Computed values

| compound | symmetry | theory | remark | energy of formation [eV/atom] |
|---|---|---|---|---|
| trigonal Ag1 F6 K1 Si1 | P312 | r2SCAN | - | -2.91 |
| Sr2ZrSnO6 | Pm | LDA | doubtful: it includes the strain energy of another functional's geometry | -2.99 |
| Nb2Mo2CN3 | P3m1 | optB88-vdW | doubtful: it includes the strain energy of another functional's geometry | -0.82 |
| Ba3SrNb2O9 | P-3m1 | AM05 | - | -2.88 |
| In4AlAsBi4 | R3m | r2SCAN | - | -0.09 |
| orthorhombic Au4 Ba1 Ca1 Mg2 Sn2 | C222 | PBEsol | - | -0.61 |
| orthorhombic H2 I1 Na1 S1 | Pmma | mBEEF | - | -0.70 |
| tetragonal Co4 Mo1 | I4/m | optPBE-vdW | - | 0.04 |
| orthorhombic Fe1 Ir1 Mn1 Sn1 | Pmmm | r2SCAN | - | -0.13 |
| cubic Au1 Mg1 Zn1 Zr1 | F-43m | MS-PBEl | - | -0.51 |
| hexagonal Si1 Zn5 | P-62m | LDA | doubtful: it includes the strain energy of another functional's geometry | 0.16 |
| NaLi2Au3C6 | R32 | MS2 | - | 0.39 |
| monoclinic As1 Ir1 Sb1 | P21/c | LDA | doubtful: it includes the strain energy of another functional's geometry | -0.45 |
| SnBr2I2 | C2/c | r2SCAN+D3(BJ) | - | -0.85 |
| orthorhombic Ag2 S3 Si1 | Cmc21 | PET-OMat-S (machine-learned potential) | - | -0.38 |
| MoRuRhPt | Pmmm | SOGGA | - | -0.19 |
| tetragonal Ag1 Sc1 Se4 Si1 | I-4 | WC | - | -0.73 |
| tetragonal Ca4 Ga1 In1 Ir2 N2 | I4/mmm | PBEsol | - | -0.60 |
| monoclinic Be1 Cd1 Se2 | Cm | LDA | doubtful: it includes the strain energy of another functional's geometry | -0.63 |
| trigonal Hf2 N4 Ti3 | P-3m1 | PBEsol | - | -1.72 |
| Rb2Cd2OSe2 | C2/m | mBEEF | - | -1.14 |
| tetragonal Ba1 Ga2 Ge1 Zn1 | I-4m2 | LDA | - | -0.40 |
| monoclinic Al1 Ga3 N2 P2 | Cm | SCAN | doubtful: it includes the strain energy of another functional's geometry | -0.47 |
| rhombohedral Al3 As1 In4 P6 | R3m | PBEsol+D3(BJ) | doubtful: it includes the strain energy of another functional's geometry | -0.26 |
| tetragonal Au1 Ca1 Si3 | I4mm | rev-vdW-DF2 | - | -0.33 |
| cubic Ag1 Ni1 Sc2 | Fm-3m | PET-OMat-S (machine-learned potential) | - | -0.34 |
| tetragonal Al1 Cu2 Ta1 | P4/mmm | r2SCAN | - | -0.12 |
| rhombohedral Al4 Cu1 Pt1 Rh2 | R-3m | HSE06 | - | -1.01 |
| rhombohedral Cu2 Li1 Rh3 S6 | R-3 | PET-OMat-S (machine-learned potential) | - | -0.45 |
| tetragonal Ba4 Bi1 Br1 Te2 | I4/mmm | PBEsol | - | -1.66 |
| tetragonal K1 Li1 S1 Te4 | I-4 | MS-B86bl | - | -0.17 |
| monoclinic As1 In4 N2 P1 | Cm | r2SCAN | - | -0.01 |